Relaxed structures from a DFT study of these cases:
- an N dangling bond (backed by three Al) with Se in place of the N near the interface of Al2O3 on Al0.25Ga0.75N(0001)
- an N dangling bond (backed by three Al) near the interface of Al2O3 on Al0.25Ga0.75N(0001)

They can include metastable forms and reference structures, such as a clean host or a free molecule. Learned potentials proposed many of the starting structures, and made any amorphous part.

A periodic cell (Al71Ga56H3N74O79Se, charge +3, net moment 1 μB), relaxed in r2SCAN:
284
Lattice="11.4785 0 0 -0.4415 11.47 0 -0.3357 -0.4538 23.5157" pbc="T T T"
N 3.416 0.916 0.032
N 2.516 4.012 0.13
N 10.947 4.816 0.115
N 7.839 5.471 0.076
N 0.81 10.089 0.067
N 0.336 1.693 0.217
N 8.774 2.448 0.182
N 4.686 6.311 0.219
N 6.936 8.52 0.185
N 1.708 7.079 0.279
N 10.032 7.849 0.313
N 3.897 9.296 0.253
N 9.179 10.909 0.346
N 5.581 3.237 0.498
Ga 2.13 2.2 0.753
Ga 10.509 3.047 0.776
Ga 7.442 3.739 0.79
Ga 4.233 4.562 0.844
Ga 1.198 5.273 0.816
Ga 9.566 6.018 0.808
Ga 6.541 6.721 0.798
Ga 2.55 10.62 0.772
Ga 10.997 11.332 0.828
Al 8.467 0.77 0.935
Al 5.008 1.491 0.853
Al 3.438 7.571 0.86
Ga 0.339 8.357 0.853
Ga 8.665 9.087 0.906
Al 5.626 9.659 0.876
N 5.145 1.38 2.742
N 2.144 2.177 2.724
N 10.516 2.978 2.732
N 3.384 7.56 2.746
N 5.654 9.873 2.745
N 2.544 10.671 2.734
N 8.26 0.689 2.787
N 7.412 3.726 2.762
N 4.294 4.504 2.784
N 1.23 5.308 2.767
N 9.604 6.02 2.767
N 6.514 6.789 2.753
N 0.385 8.309 2.796
N 8.72 9.093 2.826
N 10.952 11.376 2.774
Al 6.51 0.168 3.333
Al 3.409 0.924 3.38
Ga 0.359 1.701 3.377
Ga 8.751 2.477 3.408
Ga 5.632 3.202 3.353
Ga 2.52 3.98 3.377
Ga 10.943 4.759 3.395
Ga 7.836 5.519 3.391
Ga 4.744 6.305 3.384
Al 1.669 7.049 3.387
Ga 10.066 7.809 3.389
Ga 6.956 8.57 3.417
Ga 3.852 9.364 3.361
Ga 0.803 10.11 3.41
Ga 9.175 10.88 3.418
N 6.527 0.177 5.251
N 3.393 0.896 5.283
N 0.311 1.724 5.334
N 5.64 3.218 5.303
N 2.535 3.98 5.32
N 7.811 5.552 5.337
N 4.792 6.322 5.332
N 1.659 7.04 5.284
N 10.032 7.842 5.342
N 3.835 9.391 5.309
N 8.784 2.474 5.365
N 10.924 4.712 5.354
N 6.989 8.562 5.367
N 0.823 10.127 5.356
N 9.17 10.841 5.378
Ga 8.284 0.677 5.941
Ga 5.169 1.429 5.895
Ga 7.409 3.745 5.926
Ga 4.312 4.515 5.899
Ga 9.608 6.033 5.929
Al 6.526 6.811 5.922
Ga 3.421 7.585 5.923
Ga 0.343 8.329 5.943
Al 8.733 9.08 5.936
Ga 5.628 9.861 5.907
Al 2.545 10.629 5.939
Ga -0.082 -0.079 5.965
Ga 2.094 2.197 5.962
Al 10.515 2.968 5.96
Ga 1.219 5.265 5.96
N 4.271 4.502 7.838
N 6.532 6.818 7.809
N 8.754 9.095 7.841
N 2.565 10.607 7.84
N -0.051 -0.046 7.934
N 5.153 1.451 7.856
N 2.059 2.233 7.936
N 10.513 2.918 7.874
N 7.437 3.716 7.885
N 1.257 5.234 7.935
N 9.621 6.019 7.871
N 3.433 7.626 7.874
N 0.347 8.321 7.894
N 5.581 9.87 7.863
N 8.287 0.71 7.964
Al 8.765 2.498 8.422
Ga 5.621 3.246 8.428
Ga 4.756 6.304 8.416
Ga 6.96 8.618 8.446
Ga 6.455 0.178 8.452
Ga 3.386 0.923 8.509
Al 0.341 1.695 8.547
Al 2.576 3.976 8.479
Ga 10.92 4.741 8.503
Ga 7.843 5.545 8.465
Ga 1.683 7.061 8.503
Ga 10.066 7.791 8.511
Al 3.852 9.374 8.471
Ga 0.811 10.093 8.542
Ga 9.231 10.854 8.47
N 4.771 6.284 10.336
N 8.792 2.497 10.359
N 5.604 3.273 10.368
N 2.661 3.983 10.389
N 7.821 5.553 10.418
N 6.94 8.709 10.38
N 3.862 9.42 10.367
N 6.46 0.209 10.487
N 3.37 0.888 10.482
N 0.312 1.686 10.499
N 10.886 4.715 10.475
N 1.698 7.044 10.477
N 10.062 7.772 10.46
N 0.836 10.054 10.513
N 9.216 10.893 10.501
Ga 8.275 0.697 10.587
Ga 7.385 3.753 10.884
Ga 1.251 5.216 10.875
Ga 5.109 1.529 11.015
Al 10.501 2.957 11.03
Al 4.384 4.571 10.982
Ga 6.499 6.871 10.961
Ga 3.497 7.602 10.969
Ga 8.739 9.087 11.015
Al 5.59 9.892 11.003
Ga 2.097 2.24 11.062
Ga 0.344 8.259 11.138
Al 2.552 10.592 11.095
Ga -0.032 -0.161 11.211
Ga 9.552 6.019 11.173
O 7.349 3.336 12.709
O 4.767 4.75 12.744
O 1.209 5.013 12.704
O 6.601 7.351 12.725
O 5.345 9.932 12.742
O 4.768 1.983 12.838
O 10.438 3.011 12.849
O 3.884 7.49 12.77
O 9.054 8.97 12.837
O 2.564 10.732 12.885
O 1.892 2.432 12.99
O 9.012 6.096 13.006
O 0.238 7.88 13.036
O -0.297 10.776 13.038
H 8.635 0.443 13.504
Al 5.71 3.355 13.605
Al 8.152 7.635 13.563
Al 8.8 2.963 13.67
Al 0.556 3.611 13.659
Al 5.324 8.304 13.699
Al 4.015 6.041 13.78
Al 0.874 6.39 13.771
Al 4.129 10.731 13.832
Al 3.344 2.133 13.963
Al 10.578 9.131 13.969
O 8.799 1.112 14.187
Al 1.175 11.098 14.175
O -0.33 5.347 14.568
O 2.436 6.161 14.645
O 5.545 0.377 14.813
O 4.236 3.474 14.814
Al 9.378 5.72 14.79
O 6.969 8.581 14.754
O 3.146 0.613 14.931
O 5.12 6.774 14.905
O 4.231 9.302 14.862
O 6.847 2.816 15.04
O 9.085 3.931 15.046
O 9.634 7.61 14.974
O 0.553 0.761 15.13
O 0.736 9.604 15.107
O 9.468 10.182 15.115
Al 10.322 0.382 15.195
O 0.886 3.364 15.387
Al 6.95 1.073 15.511
O 7.555 5.854 15.46
Al 7.993 9.559 15.86
Al 6.519 7.229 15.992
Al 7.547 4.149 16.142
Al 4.466 0.712 16.341
Al -0.102 4.755 16.32
Al 2.361 6.353 16.411
O 7.302 11.099 16.366
Al 0.539 1.973 16.528
Al 4.33 3.852 16.546
O 10.191 1.424 16.566
Al 4.025 9.016 16.552
O 2.514 8.097 16.733
O 9.752 5.691 16.782
Al 0.987 9.1 16.776
O 0.736 6.17 16.85
Al 9.659 7.476 16.91
O 3.74 2.247 17.015
O 7.989 8.168 16.965
O 6.081 1.32 17.079
O 5.939 4.438 17.087
O 5.323 7.952 17.201
O 3.251 5.084 17.258
O 10.794 8.799 17.291
O 3.93 10.647 17.295
O -0.205 3.415 17.534
O 8.475 3.724 17.647
Al 9.595 2.402 17.914
Al 7.143 0.285 17.958
O 1.479 1.318 17.968
O 1.562 9.82 18.359
O 8.479 1.126 18.616
Al 3.087 2.187 18.635
Al 9.07 5.263 18.555
O 9.708 7.1 18.839
Al 5.893 4.623 18.88
Al 5.053 7.591 18.922
Al 10.268 9.229 18.965
Al 1.497 -0.092 19.117
O 8.658 10.039 19.131
O 5.89 10.682 19.096
O 2.079 3.579 19.186
Al 2.92 5.209 19.217
O 4.642 5.922 19.232
O 3.723 8.717 19.235
Al 4.043 10.564 19.211
O -0.657 10.944 19.173
O 4.772 3.252 19.302
Al 0.25 3.376 19.34
O 1.679 6.545 19.337
O 3.371 0.582 19.448
O 10.55 2.053 19.432
O 10.627 4.841 19.484
O 7.487 5.114 19.54
Al 1.933 8.352 19.516
Al 9.813 0.401 19.566
Al -0.188 6.575 19.683
Al 7.118 9.559 19.703
O 6.487 7.973 19.784
O 0.107 8.422 19.914
O 1.568 -0.32 21.022
Al 5.184 2.92 20.999
O 3.042 5.031 21.141
O 3.875 10.506 21.12
O 0.547 3.52 21.217
O 9.236 0.53 21.285
O 6.668 2.124 21.272
O 2.019 8.564 21.338
O 5.73 4.645 21.442
O 10.816 6.288 21.446
O 3.53 2.259 21.48
O 8.929 3.762 21.458
Al 7.554 5 21.502
O 7.345 9.556 21.455
Al 3.179 0.401 21.555
O 8.016 6.78 21.591
O 4.809 7.548 21.591
O 10.042 9.201 21.603
Al 0.469 9.52 21.633
Al 10.586 4.471 21.717
Al 6.631 7.938 21.738
Al 8.309 2.054 21.801
Al 2.246 3.565 21.764
Al 4.437 5.811 21.872
Al 3.643 8.908 21.897
Al 9.615 7.454 21.997
Al 8.76 10.391 22.041
H 0.002 1.218 22.711
H 1.337 6.653 22.774
Se 6.216 -0.26 23.229

A periodic cell (Al71Ga56H3N74O79Se, charge +3, net moment 1 μB), relaxed in r2SCAN:
284
Lattice="11.4785 0 0 -0.4415 11.47 0 -0.3357 -0.4538 23.5157" pbc="T T T"
N 3.416 0.906 0.019
N 5.559 3.237 0.058
N 2.519 4.006 0.121
N 10.961 4.822 0.113
N 7.852 5.481 0.074
N 0.813 10.088 0.066
N 0.331 1.694 0.208
N 8.776 2.46 0.165
N 4.702 6.305 0.214
N 6.942 8.536 0.185
N 1.716 7.079 0.277
N 10.039 7.849 0.32
N 3.898 9.29 0.256
N 9.176 10.911 0.339
Ga 2.125 2.202 0.736
Ga 7.351 3.723 0.704
Al 5.003 1.598 0.769
Ga 10.5 3.06 0.767
Ga 4.281 4.516 0.786
Ga 1.212 5.275 0.813
Ga 9.571 6.016 0.808
Ga 6.541 6.724 0.791
Ga 2.557 10.623 0.769
Ga 10.999 11.334 0.819
Al 8.471 0.786 0.921
Al 3.446 7.561 0.857
Ga 0.347 8.36 0.853
Ga 8.673 9.093 0.904
Al 5.617 9.664 0.88
N 5.15 1.41 2.674
N 2.142 2.179 2.708
N 10.516 2.984 2.723
N 7.395 3.729 2.703
N 4.306 4.5 2.735
N 6.519 6.797 2.743
N 3.39 7.56 2.744
N 5.655 9.88 2.743
N 2.549 10.673 2.73
N 8.262 0.696 2.773
N 1.238 5.312 2.763
N 9.611 6.022 2.765
N 0.391 8.312 2.796
N 8.724 9.098 2.823
N 10.954 11.379 2.766
Al 6.506 0.187 3.307
Ga 5.637 3.209 3.336
Al 3.423 0.932 3.352
Ga 0.36 1.704 3.371
Ga 8.741 2.492 3.382
Ga 2.537 3.98 3.357
Ga 10.951 4.759 3.392
Ga 7.838 5.507 3.366
Ga 4.749 6.294 3.366
Al 1.676 7.051 3.388
Ga 10.072 7.812 3.388
Ga 6.96 8.576 3.416
Ga 3.855 9.365 3.359
Ga 0.809 10.115 3.407
Ga 9.175 10.888 3.413
N 6.524 0.186 5.231
N 3.401 0.901 5.262
N 0.313 1.728 5.327
N 8.783 2.482 5.344
N 5.642 3.222 5.287
N 2.542 3.983 5.303
N 10.929 4.715 5.348
N 7.812 5.552 5.318
N 4.795 6.321 5.318
N 1.663 7.044 5.283
N 10.035 7.846 5.339
N 3.838 9.393 5.306
N 6.991 8.567 5.363
N 0.825 10.131 5.352
N 9.171 10.847 5.372
Ga 8.281 0.685 5.929
Ga 5.17 1.436 5.89
Ga 7.409 3.749 5.92
Ga 4.314 4.518 5.894
Ga 9.608 6.036 5.923
Al 6.529 6.812 5.914
Ga 3.427 7.586 5.921
Ga 0.347 8.333 5.944
Al 8.735 9.086 5.935
Ga 5.631 9.87 5.901
Al 2.549 10.636 5.933
Ga -0.081 -0.075 5.964
Ga 2.099 2.2 5.952
Al 10.514 2.97 5.953
Ga 1.224 5.266 5.956
N 4.273 4.503 7.833
N 6.535 6.818 7.802
N 8.757 9.097 7.838
N 2.569 10.611 7.834
N -0.049 -0.044 7.932
N 5.154 1.455 7.85
N 2.062 2.235 7.928
N 10.512 2.919 7.867
N 7.437 3.718 7.878
N 1.26 5.235 7.929
N 9.621 6.021 7.865
N 3.438 7.628 7.872
N 0.35 8.324 7.894
N 5.584 9.875 7.858
N 8.288 0.714 7.952
Al 8.765 2.5 8.422
Ga 5.623 3.248 8.432
Ga 4.76 6.304 8.418
Ga 6.961 8.62 8.443
Ga 6.457 0.183 8.454
Ga 3.387 0.927 8.511
Al 0.342 1.698 8.545
Al 2.578 3.977 8.48
Ga 10.921 4.741 8.502
Ga 7.845 5.545 8.466
Ga 1.686 7.062 8.505
Ga 10.068 7.791 8.512
Al 3.854 9.378 8.472
Ga 0.816 10.096 8.544
Ga 9.23 10.859 8.468
N 4.774 6.282 10.339
N 8.79 2.498 10.359
N 5.604 3.274 10.371
N 2.662 3.985 10.389
N 7.822 5.551 10.418
N 6.941 8.709 10.377
N 3.864 9.424 10.37
N 6.46 0.212 10.489
N 3.371 0.891 10.484
N 0.312 1.689 10.498
N 10.886 4.715 10.472
N 1.701 7.044 10.477
N 10.064 7.77 10.46
N 0.843 10.055 10.515
N 9.217 10.895 10.498
Ga 8.276 0.699 10.597
Ga 7.384 3.752 10.898
Ga 1.251 5.216 10.88
Ga 5.107 1.534 11.03
Al 10.501 2.958 11.035
Al 4.383 4.57 10.992
Ga 6.503 6.871 10.963
Ga 3.5 7.603 10.973
Ga 8.742 9.087 11.015
Al 5.594 9.893 11.005
Ga 2.097 2.243 11.072
Ga 0.346 8.259 11.144
Al 2.556 10.598 11.108
Ga -0.028 -0.16 11.212
Ga 9.552 6.017 11.181
O 7.34 3.328 12.721
O 1.199 5.013 12.706
O 6.613 7.35 12.725
O 5.359 9.929 12.745
O 4.756 1.991 12.85
O 4.755 4.743 12.759
O 3.893 7.489 12.771
O 9.061 8.97 12.836
O 10.43 3.011 12.851
O 2.579 10.755 12.903
O 1.89 2.436 12.992
O 9.006 6.083 13.014
O 0.236 7.875 13.04
O -0.283 10.769 13.03
H 8.63 0.437 13.511
Al 5.702 3.352 13.631
Al 8.166 7.634 13.569
Al 8.794 2.958 13.683
Al 0.547 3.61 13.67
Al 5.337 8.293 13.705
Al 4.01 6.041 13.788
Al 0.863 6.383 13.783
Al 4.147 10.718 13.839
Al 3.333 2.14 13.986
Al 10.586 9.142 13.969
O 8.796 1.11 14.19
Al 1.173 11.114 14.191
O -0.341 5.331 14.57
O 2.432 6.158 14.646
O 5.513 0.385 14.83
Al 9.362 5.7 14.811
O 6.974 8.57 14.76
O 4.234 3.466 14.853
O 5.125 6.768 14.906
O 4.245 9.292 14.866
O 3.11 0.649 14.98
O 9.617 7.597 14.975
O 0.533 0.769 15.119
O 6.832 2.811 15.061
O 9.068 3.918 15.063
O 0.736 9.609 15.105
O 9.466 10.182 15.113
Al 10.308 0.387 15.21
O 0.896 3.362 15.393
Al 6.924 1.066 15.529
O 7.535 5.828 15.504
Al 7.993 9.555 15.863
Al 6.519 7.221 16.006
Al 7.522 4.129 16.191
Al -0.096 4.749 16.326
Al 4.431 0.729 16.384
Al 2.363 6.352 16.415
O 7.292 11.093 16.365
Al 0.558 1.967 16.545
O 10.192 1.428 16.574
Al 4.328 3.85 16.592
Al 4.03 9.01 16.557
O 2.517 8.095 16.723
O 9.754 5.683 16.785
O 0.732 6.177 16.838
Al 0.99 9.092 16.771
Al 9.655 7.466 16.915
O 7.988 8.169 16.974
O 6.073 1.309 17.098
O 3.758 2.263 17.123
O 5.932 4.381 17.19
O 5.32 7.935 17.209
O 3.253 5.101 17.278
O 10.795 8.788 17.28
O 3.931 10.637 17.3
O -0.199 3.417 17.54
O 8.487 3.715 17.668
Al 9.601 2.394 17.923
Al 7.141 0.28 17.97
O 1.46 1.321 17.978
O 1.561 9.806 18.353
O 8.491 1.105 18.613
Al 9.08 5.251 18.563
Al 3.262 2.243 18.82
O 9.714 7.091 18.838
Al 5.055 7.56 18.927
Al 5.889 4.54 19.019
Al 10.278 9.229 18.951
Al 1.504 -0.082 19.084
O 8.668 10.021 19.143
O 5.894 10.66 19.095
O 2.098 3.587 19.221
Al 2.914 5.219 19.242
O 3.727 8.697 19.24
Al 4.05 10.544 19.214
O -0.652 10.937 19.15
Al 0.271 3.353 19.333
O 4.64 5.897 19.277
O 1.675 6.55 19.337
O 3.373 0.537 19.448
O 10.544 2.054 19.443
O 4.782 3.194 19.508
O 10.646 4.837 19.494
Al 1.932 8.354 19.514
Al 9.828 0.392 19.56
O 7.516 5.108 19.559
Al -0.184 6.573 19.68
Al 7.123 9.541 19.693
O 6.49 7.956 19.787
O 0.104 8.424 19.917
O 1.547 -0.343 21.009
O 3.874 10.493 21.13
O 6.747 2.133 21.2
O 0.534 3.501 21.221
O 3.03 5.042 21.177
O 9.273 0.524 21.286
O 2.016 8.551 21.343
O 3.41 2.207 21.43
Al 5.21 2.892 21.375
O 5.774 4.704 21.43
Al 3.144 0.379 21.525
O 8.958 3.78 21.468
Al 7.584 5.015 21.481
O 10.833 6.297 21.451
O 7.337 9.562 21.452
O 8.033 6.796 21.598
O 4.816 7.56 21.601
O 10.045 9.197 21.616
Al 0.465 9.51 21.62
Al 2.227 3.554 21.741
Al 10.602 4.481 21.698
Al 6.635 7.937 21.727
Al 8.355 2.062 21.77
Al 4.449 5.822 21.854
Al 3.638 8.902 21.895
Al 9.629 7.457 22
Al 8.764 10.388 22.028
H -0.008 1.219 22.701
H 1.347 6.653 22.772
Se 6.226 -0.262 23.205

A periodic cell (Al71Ga56H3N74O79Se, charge +4), relaxed in r2SCAN:
284
Lattice="11.4785 0 0 -0.4415 11.47 0 -0.3357 -0.4538 23.5157" pbc="T T T"
N 3.421 0.917 0.033
N 2.523 4.013 0.128
N 10.951 4.822 0.102
N 7.846 5.482 0.116
N 0.815 10.091 0.063
N 0.338 1.697 0.206
N 8.774 2.457 0.181
N 4.695 6.313 0.223
N 6.941 8.533 0.192
N 3.9 9.3 0.25
N 1.713 7.082 0.276
N 10.036 7.85 0.317
N 9.181 10.909 0.34
N 5.587 3.235 0.468
Ga 2.13 2.205 0.74
Al 4.999 1.526 0.843
Ga 10.512 3.057 0.758
Ga 7.411 3.729 0.762
Ga 4.254 4.546 0.812
Ga 1.202 5.276 0.799
Ga 9.579 6.022 0.804
Ga 6.537 6.727 0.797
Ga 0.344 8.363 0.844
Ga 2.553 10.623 0.763
Ga 11.002 11.335 0.812
Al 8.476 0.775 0.923
Al 3.441 7.575 0.852
Ga 8.673 9.092 0.9
Al 5.618 9.662 0.878
N 5.151 1.38 2.739
N 2.146 2.176 2.716
N 10.523 2.98 2.719
N 3.389 7.561 2.745
N 5.656 9.871 2.744
N 2.548 10.669 2.732
N 8.265 0.689 2.775
N 7.411 3.731 2.766
N 4.302 4.501 2.781
N 1.235 5.308 2.759
N 9.615 6.022 2.771
N 6.52 6.796 2.76
N 0.389 8.311 2.794
N 8.725 9.092 2.823
N 10.959 11.377 2.761
Al 6.515 0.166 3.325
Ga 5.634 3.194 3.347
Al 3.411 0.92 3.376
Ga 0.362 1.697 3.373
Ga 8.762 2.472 3.391
Ga 2.519 3.975 3.364
Ga 10.951 4.755 3.393
Ga 7.847 5.519 3.383
Ga 4.746 6.306 3.376
Al 1.674 7.048 3.383
Ga 10.074 7.812 3.387
Ga 6.962 8.579 3.418
Ga 3.856 9.365 3.362
Ga 0.808 10.11 3.406
Ga 9.184 10.881 3.406
N 6.527 0.173 5.234
N 3.399 0.895 5.278
N 0.313 1.722 5.327
N 8.787 2.476 5.338
N 5.646 3.213 5.3
N 2.542 3.977 5.31
N 7.817 5.545 5.332
N 4.794 6.315 5.326
N 1.662 7.037 5.281
N 10.036 7.84 5.342
N 3.84 9.388 5.31
N 10.93 4.709 5.351
N 6.992 8.564 5.367
N 0.825 10.125 5.352
N 9.177 10.838 5.356
Ga 8.284 0.675 5.928
Ga 5.177 1.42 5.905
Ga 7.416 3.735 5.933
Ga 4.316 4.507 5.904
Ga 9.616 6.033 5.934
Al 6.531 6.811 5.919
Ga 3.422 7.585 5.926
Ga 0.347 8.331 5.948
Al 8.736 9.089 5.938
Ga 5.633 9.869 5.918
Al 2.548 10.63 5.943
Ga -0.086 -0.079 5.97
Ga 2.097 2.191 5.965
Al 10.513 2.963 5.966
Ga 1.222 5.263 5.965
N 4.276 4.49 7.836
N 6.54 6.801 7.804
N 8.761 9.092 7.841
N 2.571 10.6 7.836
N -0.051 -0.059 7.93
N 8.294 0.696 7.889
N 5.17 1.435 7.853
N 2.066 2.222 7.93
N 10.507 2.9 7.873
N 7.448 3.694 7.88
N 1.256 5.223 7.93
N 9.624 6.011 7.872
N 3.438 7.617 7.869
N 0.354 8.31 7.893
N 5.594 9.87 7.87
Ga 5.633 3.227 8.441
Ga 4.762 6.291 8.42
Ga 6.508 0.186 8.5
Ga 3.402 0.915 8.521
Al 8.759 2.442 8.464
Al 2.578 3.962 8.49
Ga 10.917 4.715 8.519
Ga 7.848 5.517 8.479
Ga 1.686 7.046 8.517
Ga 10.069 7.788 8.52
Ga 6.968 8.606 8.452
Al 3.86 9.369 8.481
Ga 0.816 10.088 8.55
Ga 9.204 10.88 8.497
Al 0.344 1.684 8.558
N 4.777 6.273 10.33
N 8.786 2.441 10.358
N 5.612 3.261 10.366
N 2.662 3.973 10.391
N 7.823 5.528 10.418
N 6.948 8.687 10.38
N 3.865 9.405 10.367
N 6.476 0.199 10.473
N 3.376 0.883 10.479
N 0.314 1.671 10.497
N 10.884 4.69 10.478
N 1.703 7.024 10.478
N 10.076 7.75 10.46
N 0.857 10.033 10.504
N 9.236 10.865 10.458
Ga 7.407 3.711 10.912
Ga 1.247 5.196 10.899
Ga 8.283 0.674 11.024
Ga 5.121 1.513 11.036
Al 4.39 4.555 10.989
Ga 6.505 6.849 10.973
Ga 3.501 7.596 10.989
Ga 8.749 9.092 11.021
Al 5.598 9.894 11.005
Ga 2.095 2.224 11.08
Al 10.476 2.923 11.055
Al 2.563 10.591 11.116
Ga -0.039 -0.182 11.207
Ga 9.553 6.001 11.191
Ga 0.353 8.253 11.166
H 8.395 0.539 12.599
O 7.356 3.339 12.728
O 4.786 4.77 12.728
O 1.192 4.993 12.719
O 6.608 7.342 12.723
O 5.338 9.901 12.733
O 4.744 2.022 12.835
O 3.882 7.462 12.778
O 9.078 8.941 12.824
O 10.421 2.981 12.866
O 2.585 10.759 12.895
O 1.875 2.421 12.985
O 9.021 6.1 13.002
O 0.25 7.868 13.041
O -0.247 10.723 12.99
Al 5.707 3.383 13.611
Al 8.16 7.631 13.579
Al 8.778 2.869 13.739
Al 0.527 3.575 13.671
Al 5.322 8.289 13.707
Al 4.007 6.011 13.804
Al 0.868 6.375 13.786
Al 4.155 10.731 13.833
Al 3.326 2.162 13.977
Al 10.59 9.162 13.977
Al 1.153 11.143 14.184
O 8.692 1.236 14.499
O -0.336 5.347 14.589
O 2.426 6.166 14.661
O 6.972 8.565 14.749
O 5.563 0.394 14.793
O 4.157 3.561 14.793
Al 9.37 5.705 14.792
O 5.122 6.765 14.909
O 4.236 9.3 14.862
O 3.119 0.66 14.958
O 9.635 7.602 14.974
O 0.445 0.786 15.06
O 6.728 2.901 15.057
O 9.065 3.942 15.054
O 0.746 9.635 15.11
O 9.476 10.181 15.107
Al 10.171 0.431 15.218
Al 7.055 1.079 15.419
O 0.869 3.349 15.401
O 7.563 5.87 15.46
Al 8 9.55 15.847
Al 6.523 7.228 16
Al 7.525 4.155 16.133
Al 4.532 0.742 16.321
Al -0.104 4.734 16.328
Al 2.357 6.36 16.426
O 7.288 11.036 16.4
Al 0.517 1.934 16.523
Al 4.342 3.88 16.53
Al 4.028 9.033 16.553
O 10.253 1.319 16.72
O 2.511 8.107 16.744
O 9.757 5.691 16.801
Al 0.995 9.128 16.772
O 0.74 6.139 16.886
Al 9.661 7.476 16.901
O 6.145 1.345 17.023
O 3.795 2.269 17.023
O 7.995 8.162 16.97
O 5.933 4.494 17.101
O 5.319 7.956 17.203
O 3.259 5.101 17.281
O 10.81 8.788 17.293
O 3.947 10.671 17.291
O -0.216 3.409 17.551
O 8.468 3.724 17.653
Al 7.149 0.291 17.93
Al 9.583 2.395 17.943
O 1.504 1.321 17.959
O 1.574 9.831 18.364
Al 9.081 5.261 18.543
Al 3.097 2.189 18.618
O 8.457 1.131 18.663
Al 5.893 4.628 18.88
O 9.717 7.099 18.853
Al 5.058 7.598 18.918
Al 10.277 9.233 18.956
Al 1.502 -0.083 19.112
O 5.893 10.702 19.099
O 2.091 3.574 19.207
Al 2.927 5.213 19.213
O 8.675 10.036 19.173
Al 4.055 10.579 19.196
O -0.646 10.945 19.18
O 4.793 3.262 19.337
Al 0.255 3.365 19.337
O 4.65 5.933 19.272
O 1.685 6.553 19.346
O 3.734 8.728 19.251
O 3.378 0.593 19.465
O 10.542 2.061 19.471
O 10.627 4.836 19.521
O 7.492 5.121 19.544
Al 1.942 8.361 19.508
Al 9.817 0.398 19.562
Al -0.179 6.582 19.679
Al 7.114 9.578 19.699
O 6.49 7.984 19.791
O 0.114 8.436 19.921
O 1.572 -0.317 21.026
Al 5.191 2.926 21.036
O 3.891 10.517 21.129
O 0.552 3.513 21.228
O 3.045 5.038 21.154
O 9.251 0.533 21.299
O 6.677 2.122 21.294
O 2.025 8.565 21.34
Al 7.562 5.006 21.447
Al 3.184 0.408 21.527
O 3.531 2.26 21.494
O 8.926 3.774 21.468
O 5.751 4.656 21.472
O 10.833 6.303 21.454
O 7.329 9.569 21.466
O 8.016 6.778 21.609
O 4.819 7.557 21.611
O 10.045 9.196 21.621
Al 0.473 9.519 21.611
Al 2.251 3.565 21.744
Al 10.592 4.482 21.673
Al 6.632 7.942 21.719
Al 8.33 2.057 21.782
Al 4.446 5.82 21.856
Al 3.647 8.916 21.881
Al 9.623 7.456 21.992
Al 8.766 10.389 22.025
H 0.004 1.223 22.699
H 1.342 6.66 22.77
Se 6.219 -0.254 23.217
